Simulation summary

| Crystal | Case | Theory | Remark | Isotropic component of the aluminum-27 hyperfine interaction [MHz] | ²⁷Al anisotropic hyperfine constant b (A∥ = a + 2b) [MHz] |
|---|---|---|---|---|---|
| corundum (aluminum(III) oxide) | silicon-germanium pair (Si_Al–Ge_Al), charge -1, spin 1/2, about C3 symmetry, nucleus: Al with 6 O at 1.84 to 2.01 Å, 4.47 Å from the atom with the most spin, mean of 3 alike | PBEsol on HSE06 geometries | this charge is never the stable one; the isotropic part lacks core polarization | 8.82 | 0.64 |
| AlN (aluminium nitride) | platinum substituting for aluminum (Pt_Al), charge -1, spin 1, about Cs symmetry, nucleus: Al with 4 N at 1.89 to 1.90 Å, 4.95 Å from the atom with the most spin | r2SCAN on HSE06 geometries | the isotropic part lacks core polarization | 9.05 | 0.91 |